Computed values

* ordered W₀.₅Mo₀.₅ in I4₁/amd: PBE+rVV10L (remark: doubtful: it includes the strain energy of another functional's geometry) E_f 0.01 eV per atom